Computed values

| formula | symmetry | theory | spin splitting between the valence band edges [eV] | onset of opposite-spin states above the bottom of the conduction band [eV] |
|---|---|---|---|---|
| CuNiF6 | R-3 | r2SCAN+U | 0.12 | 0.33 |
| Co2Fe3Ti(PO4)6 | R3 | r2SCAN+U | 0.08 | 2.57 |
| Ag2RuF6 | P42/mnm | r2SCAN meta-GGA | 0.48 | 1.37 |
| CsRb2CrO4 | I-42m | r2SCAN+U | 2.36 | 0.85 |